Formula & System & Theory & Remark & Result \\
\hline
amorphous SiO₂ surface with an F coverage of 4.1 nm⁻² & ligand transfer F* + GaCl3 → Cl* + GaFCl2, which hands Cl to a top Si atom (originally bonded to 3 O and 1 F), 1.45 nm^2 surface supercell & ωB97M-V//r2SCAN+rVV10 with a CCSD(T) cluster correction & not checked against measurements; one patch of a glass that a learned potential made; the surface is metastable, as it has a lower form & initial-state adsorption energy E_ads (negative values indicate binding) -0.64 eV; reaction energy ΔE = E(separated products) − E(separated reactants) 0.96 eV; energy of the adsorbed product state with respect to the separated reactants -0.04 eV; E_des(product) 1.00 eV \\
hydroxylated β-Ga₂O₃(010) surface (5.8 terminal OH nm⁻², 5.8 bridging OH nm⁻²) & reaction OH* + H2S → SH* + H2O (surface group's replacement), periodic surface cell, 1.37 nm² & r2SCAN+rVV10 & not checked against measurements & binding energy before reaction (negative if bound) -0.62 eV; net reaction energy including product desorption, from separated reactants to separated products -0.15 eV; pre-desorption reaction energy, from separated reactants to adsorbed products -0.69 eV; energy required to desorb the gaseous product 0.54 eV \\
Si(111), with one F on each top Si atom & etch step (*Si)SiF3 + Cl(g) → *Si• + SiClF3(g) (Cl• breaking the last Si-Si back bond; once the site has reacted with 2 F2), 1.15 nm² cell & r2SCAN+rVV10 & not checked against measurements; an adsorbed atom starts beneath the surface; without the halogen atom's spin-orbit coupling & initial-state adsorption energy E_ads (negative values indicate binding) -0.12 eV; reaction energy ΔE = E(separated products) − E(separated reactants) -2.79 eV \\
β-Si₃N₄(0001) terminated with 6.0 NH₂ and 6.0 NH groups per nm² & reaction Si-N-H* + AlCl3 → Si-N-AlCl2* + HCl (next cycle's ligand exchange; following N-H* + SiCl4 → N-SiCl3* + HCl and then N-SiCl3* + NH3 → N-SiCl2(NH2)* + HCl and then N-SiCl2(NH2)* + NH3 → N-SiCl(NH2)2* + HCl and then N-SiCl(NH2)2* + NH3 → N-Si(NH2)3* + HCl; the grafted Si is bonded to one NH of the surface), slab area 1.50 nm² per cell & r2SCAN+rVV10 & not checked against measurements & initial-state adsorption energy ΔE_ads (negative if energetically favourable) -2.48 eV; reaction energy after byproduct desorption, relative to the separated reactants -1.32 eV; pre-desorption reaction energy E_rxn (vs. separated reactants) -1.73 eV; ΔE_des (gaseous product) 0.41 eV \\
YF3(010) & ligand transfer F* + HCl → Cl* + HF, which hands Cl to a top Y atom (originally bonded to 8 F), 1.66 nm² cell & rev-vdW-DF2//r2SCAN+rVV10 & not checked against measurements & initial-state adsorption energy E_ads (negative values indicate binding) -0.41 eV; reaction energy ΔE = E(separated products) − E(separated reactants) 0.16 eV; energy of the adsorbed product state with respect to the separated reactants -0.19 eV; E_des(product) 0.36 eV \\
Ge(100)-(2×1), with one H on each dimer atom & etch step (*Ge)2(*GeH)Ge• + CH3F(g) → (*Ge)2(*GeH)GeF + CH3(g) (the dangling bond taking F from CH3F), 1.28 nm² cell & r2SCAN+rVV10 & not checked against measurements & binding energy of the reactant to the surface (negative if bound) -0.23 eV; reaction energy ΔE_r (free reactants → free products) -0.08 eV; energy change on forming the adsorbed products from the separated reactants -0.24 eV; E_des of the gaseous product 0.16 eV \\
fluorinated α-Al₂O₃(0001), θ(F) = 10.2 nm⁻² & ligand transfer F* + Sn(acac)2 → acac* + SnF(acac), which hands acac to a top Al atom (originally bonded to 2 O and 2 F), 1.37 nm^2 surface supercell & r2SCAN+rVV10 & not checked against measurements; the starting site has a lower form & initial-state adsorption energy E_ads (negative values indicate binding) -0.54 eV; reaction energy ΔE = E(separated products) − E(separated reactants) -1.40 eV; energy of the adsorbed product state with respect to the separated reactants -2.46 eV; E_des(product) 1.06 eV \\
monolayer MoS2, with one top S in 16 missing & reaction WF6 → WF5* + F* (dissociative adsorption), periodic surface cell, 1.40 nm² & RPBE//r2SCAN+rVV10 & not checked against measurements & binding energy before reaction (negative if bound) 0.20 eV; product energy referenced to the separated reactants 1.69 eV \\